PBEsol run on FeTeSe (Pmn21) finished: energy of mixing from FeTe2 and FeSe2 in the Pnnm structure = 24.76 meV/atom
PBEsol run on Fe2TeSe3 (Pm) finished: energy of mixing from FeTe2 and FeSe2 in the Pnnm structure = 30.30 meV/atom